gaseous CrS⁻, anion of: chromium monosulfide; ωB97M-V//ωB97X-D3(BJ); ground-state spin multiplicity 6
W(NtBu)2(NMe2)2 adsorbed on amorphous SiO2 with 4.1 Si-CH3 per nm², not dissociated, surface concentration 0.34E14 cm-2; ωB97M-V//r2SCAN+rVV10 (remark: not checked against measurements; one small patch, and a learned potential made the glass); adsorption energy (negative if bound) -0.98 eV
reduced-density amorphous InGaZnO4 (ρ = 4.75 g cm⁻³), In atom (with a share of the trapped electrons; neighbours O at 2.17, 2.20 and 2.20 Å; nearest metal Zn at 2.54 Å; 2.87 Å from the defect) at an O vacancy (charge 0; the missing O was bonded to 2 In, 1 Ga and 1 Zn; nearest metals Ga at 2.0 Å, Zn at 2.5 Å, In at 2.6 Å, In at 2.9 Å and Zn at 3.3 Å); DFT (r2SCAN) (remark: such values missed their lab check, which had only other elements; a learned potential made the glass); quadrupole coupling C_Q of ¹¹⁵In -296 MHz; field-gradient asymmetry η 0.76
free-standing (100) slab of polar orthorhombic (Pca21) HfO2 with 7 cation layers, polar axis ∥ c, adsorbate-free; HSE06 on r2SCAN+rVV10 geometries (remark: not checked against measurements; the k-mesh can miss a band edge); electron affinity (from the bulk band edge, mean of both faces) 2.66 eV
formation of HI* and OH* from H2O* and I* on the Si-terminated (011) facet of MnP-type RhSi (b < a < c setting); RPBE//rev-vdW-DF2 (remark: a lower minimum lies just before the saddle; the saddle is mainly another motion than the bond's breaking); activation barrier from the separately adsorbed reactants 0.28 eV
ruthenium (Ru) (space group P63/mmc, hexagonal), decohesion at a (0001) layer of calcium atoms substituting for ruthenium, Ca at the cleaved surface after relaxation, Ca areal density 3.95 nm⁻², i.e. 1 per 4 in-plane primitive cells, uncharged cell, interlayer spacing 2.13 Å at the cut; DFT (r2SCAN); work function (of the face with Ca) 2.70 eV
gas-phase dissociative ionization e⁻ + InMeF2 → InF2 + CH3⁺ + 2 e⁻; B2GP-PLYP-D3(BJ)//ωB97X-D3(BJ) (remark: not checked against measurements); thermochemical threshold energy at 0 K 12.45 eV
initially clean Si(100)-p(2×2) (asymmetric dimers) with 10.2 Cl/nm² added, recoil ejection of SiCl3 from the surface, whole SiCl3 group kicked along the outward surface normal, 1 Si–Si bond to the surface, group's Si atom 1.03 Å below the topmost atom, 1.18 nm² cell, 0 K; HSE06 on r2SCAN geometries (remark: the same calculation in r2SCAN missed its lab check on differences between elements' cohesive energies); frozen-atom removal energy (to take neutral SiCl3 far away with every atom frozen) 2.49 eV
dissociation of CH4* into CH3* and H* on N-terminated ε-TaN(10-11); optB88-vdW//rev-vdW-DF2 (remark: the same calculation in rev-vdW-DF2 missed its lab check); activation barrier from the adsorbed reactant 0.35 eV; energy of the transition state relative to the gas-phase reactant -0.11 eV
OH-terminated amorphous Al2O3 (7.2 OH nm⁻²), reaction O-H* + MoO2Cl2 → O-MoO2Cl* + HCl at a full inhibitor layer of CF3COOH (bound by CF3COOH + OH* → C2O2F3* + H2O; 3.6 per nm²), cell footprint 1.11 nm², gas pressure set to 10 Pa; transition-state theory on HSE06-D3(BJ)//r2SCAN+rVV10 (remark: not checked against measurements; an unconfirmed saddle; one patch of a glass that a learned potential made; other bonds change too; the slab has a lower form; with estimated vibrations); log10 of the net rate per site in s⁻¹, ignoring competing reactions (250 °C) -8.4; log10 of the net rate per site in s⁻¹, ignoring competing reactions (400 °C) -6.7; log10 of the net rate per site in s⁻¹, ignoring competing reactions (550 °C) -5.5
Si replacing Ni at the (111) twin boundary in NiSi with the MnP structure, substituting on the most compressed Ni site, one antisite atom per 1.14 nm²; DFT (r2SCAN) (remark: not checked against measurements); segregation energy from a substitutional site in bulk NiSi (negative if bound) -0.27 eV
otherwise H-passivated Ge(001)-2×1 surface, reaction Ge2H6(g) → GeH3* + GeH3* (dissociative adsorption; GeH3 goes to the Ge atom and GeH3 to the Si atom) at the two atoms of one dimer (bare Ge and bare Si), surface cell area 2.56 nm²; RPBE//r2SCAN+rVV10 (remark: r2SCAN+rVV10 missed its lab check on barriers; other bonds change too; the product isn't quite the equation's); reverse barrier 1.03 eV
the gas-phase dissociative ionization e⁻ + WFCl5 → WCl5 + F⁺ + 2 e⁻; r2SCAN-D4//ωB97X-D3(BJ) (remark: not checked against measurements); thermochemical threshold energy at 0 K 21.67 eV
gaseous GeMe3(NSi2H6), name: (disilylamino)trimethylgermane; ωB97X-D3(BJ); Ge-C distance (center to ligand) 1.947 Å; Ge-N distance 1.865 Å; C-Ge-C angle 111 degrees; smallest C-Ge-N angle 107 degrees; largest C-Ge-N angle 108 degrees
amorphous Ga-Zn mixed oxide with a molar Ga-to-Zn ratio of 2:1, Ga atom (neighbours O at 1.87, 1.91, 1.95 and 2.01 Å; nearest metal Ga at 2.81 Å; 1.75 Å from the defect) with the most spin in its sphere at an O vacancy (charge +1; the missing O was bonded to 3 Ga; nearest metals Ga at 1.8 Å, Ga at 1.9 Å, Ga at 2.7 Å, Ga at 3.4 Å and Zn at 3.4 Å); DFT (r2SCAN) (remark: not checked against measurements; a learned potential made the glass; this method's Ga and In couplings were 30 to 70% too small in two measured radicals; the isotropic part lacks core polarization; this form is never the stable one in HSE06); isotropic ⁶⁹Ga hyperfine coupling 1368 MHz; principal ⁶⁹Ga hyperfine value (smallest in size) 1326 MHz; principal ⁶⁹Ga hyperfine value (middle in size) 1328 MHz; principal ⁶⁹Ga hyperfine value (largest in size) 1452 MHz
short-circuited Cu(001)/Hf0.5Zr0.5O2(001)/Cu(001) capacitor with the film in the ferroelectric Pca2_1 phase, thickness = 8 cation planes, ordered alloy configuration, misfit strain applied to the fcc Cu electrodes, abrupt interfaces and a single domain assumed, polarization w.r.t. nonpolar cubic fluorite; r2SCAN+rVV10 (remark: not checked against measurements); out-of-plane zero-field polarization of the structure in the film's middle (counted from cubic fluorite) 57.8 μC/cm²; electric displacement field in the film's middle 58.0 μC/cm²; out-of-plane strain in the film's middle (relative to the bulk at the same in-plane lattice) -0.2 %; mean out-of-plane polar cation-anion offset in the bulk 0.29 Å